gaseous Ru(NMe2)3, name: tris(dimethylamido)ruthenium by ωB97M-V//ωB97X-D3(BJ) -> ground-state spin multiplicity (2S + 1) 2
gaseous ReI5, name: rhenium pentaiodide by ωB97M-V//ωB97X-D3(BJ) -> ground-state spin multiplicity (2S + 1) 3
gaseous SnBr2 by ωB97M-V//PBE0-D3(BJ) -> ground-state multiplicity 1
gaseous NbO(OMe), name: methoxooxoniobium by ωB97M-V//ωB97X-D3(BJ) -> ground-state spin multiplicity (2S + 1) 3
gaseous AuMe2⁻, anion of: dimethylgold by ωB97M-V//ωB97X-D3(BJ) -> ground-state spin multiplicity (2S + 1) 1
gaseous Ir(NH2)3, name: triamidoiridium by ωB97M-V//ωB97X-D3(BJ) -> ground-state spin multiplicity (2S + 1) 1
gaseous RuMe4⁻, anion of: tetramethylruthenium by ωB97M-V//ωB97X-D3(BJ) -> ground-state spin multiplicity (2S + 1) 2
gaseous MoCp(CO)⁻, anion of: carbonyl(cyclopentadienyl)molybdenum by ωB97M-V//ωB97X-D3(BJ) (remark: a ground state's spin is unsure) -> ground-state spin multiplicity (2S + 1) 5
gaseous RuF5 by ωB97M-V//PBE0-D3(BJ) -> ground-state multiplicity 4
gaseous FeOBr⁺, cation of: bromooxoiron by ωB97M-V//ωB97X-D3(BJ) -> ground-state spin multiplicity (2S + 1) 5
gaseous NiMe2(tmeda), tmeda: tetramethylethylenediamine by ωB97M-V//PBE0-D3(BJ) -> ground-state multiplicity 1
gaseous RhO⁻, anion of: rhodium monoxide by ωB97M-V//ωB97X-D3(BJ) -> ground-state spin multiplicity (2S + 1) 3
gaseous GeBr2 by ωB97M-V//PBE0-D3(BJ) -> ground-state multiplicity 1
gaseous VO(OMe)⁻, anion of: methoxooxovanadium by ωB97M-V//ωB97X-D3(BJ) -> ground-state spin multiplicity (2S + 1) 4
gaseous Pt(acac)2, acac: acetylacetonate by ωB97M-V//PBE0-D3(BJ) -> ground-state multiplicity 1
gaseous CoCl2(NCMe), NCMe: acetonitrile by ωB97M-V//PBE0-D3(BJ) -> ground-state multiplicity 4
gaseous RuH(PF3)2⁺, cation of: hydridobis(trifluorophosphine)ruthenium by ωB97M-V//ωB97X-D3(BJ) -> ground-state spin multiplicity (2S + 1) 1
gaseous W(NtBu)2⁻, anion of: bis(tert-butylimido)tungsten by ωB97M-V//ωB97X-D3(BJ) -> ground-state spin multiplicity (2S + 1) 2
gaseous WFCl4⁺, cation of: tetrachlorofluorotungsten by ωB97M-V//ωB97X-D3(BJ) -> ground-state spin multiplicity (2S + 1) 1
gaseous PbCl3⁺, cation of: lead trichloride by ωB97M-V//ωB97X-D3(BJ) -> ground-state spin multiplicity (2S + 1) 1
gaseous WS⁻, anion of: tungsten monosulfide by ωB97M-V//ωB97X-D3(BJ) (remark: a ground state's spin is unsure) -> ground-state spin multiplicity (2S + 1) 4
gaseous Ga(dmae), dmae: 2-dimethylaminoethoxo by ωB97M-V//PBE0-D3(BJ) -> ground-state multiplicity 1
gaseous Hf(MeCp)2(OMe)⁺, cation of: methoxobis(methylcyclopentadienyl)hafnium by ωB97M-V//ωB97X-D3(BJ) -> ground-state spin multiplicity (2S + 1) 1
gaseous MnH(CO)5⁺, cation of: pentacarbonylhydridomanganese by ωB97M-V//ωB97X-D3(BJ) -> ground-state spin multiplicity (2S + 1) 2